Simulation summary

Formula & Symmetry & Case & Method & Remark & Result \\
\hline
triclinic ZrCaSiGeO₇ & P1, triclinic & (001)-plane biaxial strain: -1.6% & DFT (r2SCAN) & - & E_strain 4.992 meV/atom; ⟨σ∥⟩ (tension positive) -3.586 GPa \\
Hf2Zr3N4 & P-3m1 & -1.5% biaxial strain in the (0001) plane & DFT (r2SCAN) & doubtful & E_strain 9.024 meV/atom \\
trigonal PtZr₂S₆ & P3̄1m, trigonal & (0001)-plane biaxial strain: -1% & PET-MAD-S 1.6+D3(BJ) (machine-learned potential) & - & E_strain 1.650 meV/atom; ⟨σ∥⟩ (tension positive) -1.230 GPa \\
NiPt3Te4 & Fmmm & +1% biaxial strain in the (001) plane & MACE-MPA-0 (machine-learned potential) & - & E_strain 1.201 meV/atom; ⟨σ∥⟩ (tension positive) 0.737 GPa \\
monoclinic MoTiZr₂N₄ & P2/m, monoclinic & (100)-plane biaxial strain: +1.5% & PET-MAD-S 1.6 (machine-learned potential) & - & E_strain 5.254 meV/atom; ⟨σ∥⟩ (tension positive) 5.194 GPa \\
cubic Hg₃CdS₄ & P4̄3m, cubic & (110) in-plane biaxial strain of +3%, no out-of-plane cell relaxation & DFT-PBEsol & - & E_strain 17.37 meV/atom; ⟨σ∥⟩ (tension positive) 3.557 GPa \\
orthorhombic In₆PAs₅ & C222, orthorhombic & (100)-plane biaxial strain: +3% & GFN1-xTB (tight binding) & - & E_strain 7.131 meV/atom; ⟨σ∥⟩ (tension positive) 1.356 GPa \\
tetragonal Fe₃Ta₂Zr & P4/mmm, tetragonal & (001)-plane biaxial strain: -1.2% & DFT-PBEsol & - & E_strain 4.464 meV/atom; ⟨σ∥⟩ (tension positive) -3.978 GPa \\